Computed values

According to the study of a defect (r2SCAN, against HSE06's band edges), the Ga<sub>i</sub> defect in dolomite-type B<sub>2</sub>O<sub>6</sub>SnSr has a defect formation enthalpy at mid-gap E<sub>F</sub> under the growth conditions most favourable to the defect of 3.96 eV and a ΔE<sub>f</sub> of the interstitial (E<sub>F</sub> at mid-gap, μ of the pure element) of 3.07 eV.

At the r2SCAN+D4 level, GeAs2Te4 (R3m) (remark: without spin-orbit coupling) shows a calculated bandgap energy of 0.00 eV.